MVS predicts that a V_Hf^{0} center (11-fold site) in Hf6NbSn2 in P31m (27-atom simulation cell) has a density of states N(E) averaged over approximately EF ± 0.4 eV of 0.632 states/eV per atom.

GGA-PBEsol gives a Pd_Ir center (13-fold site) in Ir3Si in I4/mcm (site fraction 1/24) a ΔE_sub of 0.29 eV.